First-principles data

[PBEsol] As5Ge3Ta4 in P-42m, tetragonal: volume = 16.8 Å³/atom
[HSE06] ordered Cd0.5Zn0.5As in Pca21, orthorhombic: theoretical least direct gap = 0.94 eV
[r²SCANh] CaNb2O12SrTa2 in P-3, trigonal: theoretical band gap = 5.41 eV
[r²SCAN+D4] AlBiScTe3 in P-3m1, trigonal: volume = 33.1 Å³/atom
[r2SCAN] BeSiTi in Pnma, orthorhombic: shear modulus = 123 GPa, Young's modulus = 287 GPa
[r2SCAN] N2NbTi in P63/mmc, hexagonal, (10-11) surface: surface energy = 2.05 J/m2
[r²SCAN+rVV10] Ga2Hf9MgSb4 in I-42m, tetragonal: formation energy = -0.57 eV/atom
[r²SCAN+rVV10] W5Mo in P-3m1, (11-20) surface: work function = 4.88 eV
[HSE06] Pd6TeO8 in Fm-3m: theoretical band gap = 1.20 eV
[HSE06] AgInMg2S4 in Cmmm, orthorhombic: theoretical least direct gap = 0.82 eV, density = 4.39 g/cm³, energy above competing phases = 72 meV/atom
[HSE06 with spin-orbit coupling] PoSe3 in Cmcm: band gap by HSE06 with spin-orbit coupling = 0.14 eV, inversion energy by HSE06 (negative if inverted) = 0.50 eV, topological band gap by HSE06 = 0.00 eV
[HSE06] C6Si5 in R-3c, rhombohedral: volume = 10.2 Å³/atom
[r2SCAN] Al6C4Mn in P-3m1, trigonal: magnetic moment = 0.00 μB/atom
[r2SCAN] LaNa6Sb3 in Immm, orthorhombic, (110) surface: surface energy = 0.41 J/m2
[r²SCAN0] F2O in Aea2, orthorhombic: theoretical least direct gap = 7.57 eV, density = 1.89 g/cm³, energy above competing phases = 105 meV/atom
[r²SCAN+rVV10] Bi2Hg in P-3m1, trigonal, (0001) surface: work function = 4.03 eV